LuCsC2O6 (C2/c, no. 15) by HSE06@PBE → calculated band gap 6.55 eV